{"compound": "adsorbate-free Mo(110)", "system": "band of the B-Cl stretch of Cl bonded to B and Mo (mixed with the symmetric Mo-B stretch of B bonded to two Cl and three Mo; one mode per cell) at the reacting site after the step BCl3 → BCl2* + Cl*, 1.1 nm² cell", "method": "r2SCAN+rVV10", "remark": "not checked against measurements; the product may have lower forms", "per-cell infrared absorption intensity for light polarized normal to the surface [km/mol]": 23}
{"compound": "superlattice of alternating (110) layers of perovskite BaTiO₃ and BaSnO₃", "system": "2 and 2 cation planes in turn, stress-free, space group Pma2, pseudocubic axes a ≤ b, single domain at 0 K and fixed strain", "method": "DFT-PBEsol", "remark": "the same calculation in r2SCAN+rVV10 missed its lab check; the cell is polar, so this may be a frozen ferroelectric's response", "mean static relative permittivity": 42.4, "out-of-plane static relative permittivity": 36.3, "static relative permittivity along the a axis": 52.3, "static εr along b": 52.3, "static k value in the c direction": 22.6}
{"compound": "polar orthorhombic (Pca21) Hf₀.₇₅Zr₀.₂₅O₂ with Sc on 6.25% of the cation sites and compensating vacancies on 1.56% of the O sites", "system": "stress-free, one quasi-random Hf23Zr7Sc2O63 cell", "method": "r2SCAN+rVV10", "average length of bonds to Sc [Å]": 2.136}
{"compound": "reaction ScCp3* → Sc(cyclo[CCHCHCHCH])Cp2* + H* on Sc/Si-terminated ScSi(010) (axes c < a < b)", "method": "r2SCAN+rVV10//rev-vdW-DF2", "remark": "this method puts whole depositions too far uphill; an adsorbate's ring lies on the surface, and has nearly left its metal", "ΔE of reaction with adsorbates at infinite separation [eV]": -0.84}
{"compound": "3C-SiC (space group F-43m) doped with 1.5×10²¹ cm⁻³ Tl occupying 3.12% of the C sites", "system": "periodic array of neutral dopants, at the undoped r2SCAN lattice, no spin-orbit coupling", "method": "LAK on r2SCAN geometries", "remark": "not checked against measurements", "dopant-induced shift ΔE of the lowest-lying sublevel of the majority-spin valence-band edge [eV]": -0.288, "spectral weight, lowest split VBM level (majority spin) [%]": 80, "doping-induced valence-band-edge shift ΔEv for the second-lowest split component (majority spin) [eV]": 1.719, "spectral weight of the second-lowest VBM-derived level (majority spin) [%]": 15}
{"compound": "the aqueous cleavage of the Si-O bond of Si(OSiH3)3-OSiH3 (a cluster model of SiO2) by water (helped by NH3)", "system": "3 further explicit waters, etchant at 1 mol/L, associative path", "method": "r2SCAN-D4/SMD//B3LYP-D4", "remark": "this method missed its lab check", "maximum Gibbs energy rise from the reactants or any minimum to a later transition state at 25 °C [kJ mol⁻¹]": 67.5, "log10 of the reaction rate per bond in 1/s from the Eyring equation at 25 °C with 1 M etchant": 1.0}
{"compound": "Si_ads on the Si/W-terminated (103) surface of WSi₂ (C11b)", "system": "ideal cut", "method": "RPBE", "remark": "the same calculation in r2SCAN missed its lab check on pure metals' adatoms; this ideal face wouldn't be stable in equilibrium", "migration energy along [010] [eV]": 0.35, "Em along [010] (from the lowest metastable state on the path) [eV]": 0.08, "migration barrier perpendicular to [010] [eV]": 0.83, "migration barrier across [010] relative to the lowest metastable state on the path [eV]": 0.74}
{"compound": "Mg/Ti co-doped zinc-blende Al₀.₆₇Sc₀.₃₃N (4.17% Mg and 4.17% Ti, as fractions of cation sites)", "system": "stress-free, one quasi-random Al28Sc16Ti2Mg2N48 cell", "method": "DFT-PBEsol", "remark": "not checked against measurements", "energy relative to the wurtzite-type (B4) structure [meV per formula unit]": 110.9}
{"compound": "In-Ga-Zn oxide (amorphous, 5:1:6 metal atomic ratio)", "system": "O atom (bonded to 1 In and 3 Zn at 1.92 to 2.27 Å), defect-free, quenched sample 6", "method": "r2SCAN with semicore states", "remark": "such values missed their lab check; a learned potential made the glass; the sign means little, as η is near 1", "oxygen-17 quadrupolar coupling C_Q [MHz]": 1.13}
{"compound": "YAG (Y3Al5O12)", "space_group": "Ia-3d", "system": "Li on Al's site, on the 24d site with 4 O neighbours at a mean 1.77 Å", "method": "DD-RSH-CAM", "d_min(Li–O), q = -1 [Å]": 1.85, "lithium displacement from the lattice site in the -1 charge state [Å]": 0.23, "d_min(Li–O), q = -2 [Å]": 1.94, "lithium displacement from the lattice site in the -2 charge state [Å]": 0.00}
{"compound": "BCl₃ adsorbed on hydroxyl-terminated MgO(111) with 13.1 bridging OH groups per nm²", "system": "coverage 1.09 per nm², intact", "method": "r2SCAN+rVV10", "remark": "a bond of the surface opens", "Q_Bader(adsorbate), net [e]": 0.02, "adsorption-induced vacuum level shift [eV]": 2.86}
{"compound": "gas-phase protolysis Ir(MeCp)(cod) + N2H4 → Ir(NH2NH)(cod) + MeCpH", "system": "MeCpH: 1-methylcyclopentadiene, cod: 1,5-cyclooctadiene", "method": "transition-state theory with Eckart tunneling on r2SCAN-D4//ωB97X-D3(BJ)", "remark": "the same calculation in ωB97M-V missed its lab check on rates", "base-10 logarithm of the limiting high-pressure rate constant k∞ in cm³ molecule⁻¹ s⁻¹ at 100 °C": -27.4, "base-10 logarithm of the limiting high-pressure rate constant k∞ in cm³ molecule⁻¹ s⁻¹ at 200 °C": -24.7, "base-10 logarithm of the limiting high-pressure rate constant k∞ in cm³ molecule⁻¹ s⁻¹ at 300 °C": -23.0, "base-10 logarithm of the limiting high-pressure rate constant k∞ in cm³ molecule⁻¹ s⁻¹ at 400 °C": -21.7}
{"compound": "additional F atom in a-Hf₄₁Si₁₁N₄₈", "system": "mean over cells, at the highest saddle of the easiest endless path", "method": "DFT-r2SCAN", "remark": "a learned potential made the glass", "F–host nearest-neighbor distance [Å]": 1.98, "coordination of F": 3.3}
{"compound": "pristine α-Al₂O₃(0001)", "system": "reaction WF5* → WF4* + F* (further dissociation; following WF6 → WF5* + F*; the grafted W is bonded to three O of the surface), 1.37 nm² cell", "method": "r2SCAN+rVV10", "remark": "not checked against measurements; the starting surface has a lower form", "ΔrE [eV]": -0.38, "E_rxn to the product, at the best site located [eV]": -1.01}
{"compound": "a Si dangling bond (backed by two Si and one O) near the interface of HfSiO4 on Si(001)", "system": "0.6 Å into the Si from interface 2, the lower (001) face of Si against HfSiO4, total charge 0, reaction: Si-H + H′2 → Si-H′ + HH′", "method": "r2SCAN+rVV10 + transition-state theory with a kT/h prefactor", "remark": "one path at one site in one model; the same calculation in HSE06 missed its lab check", "order of magnitude, log10(k/s⁻¹), of the forward rate with zero-point vibrational energy correction at 125 °C": -12.3, "order of magnitude, log10(k/s⁻¹), of the forward rate with zero-point vibrational energy correction at 400 °C": -1.8, "log10 of the ZPE-corrected reverse rate constant in s⁻¹ at 125 °C": -12.8, "log10 of the ZPE-corrected reverse rate constant in s⁻¹ at 400 °C": -2.1}
{"compound": "one F atom replacing one O atom in amorphous In-Ga-Zn oxide (In:Ga:Zn atomic ratio 1:4:1)", "system": "at an O site originally bonded to Ga at 1.81 Å, Ga at 1.93 Å, Ga at 1.94 Å, Fermi level at the conduction band minimum, against ½F2 and ½O2", "method": "DFT-r2SCAN", "remark": "a learned potential made the glass; not checked against measurements; one site in one model", "E_form, charge state +1 [eV]": -0.53}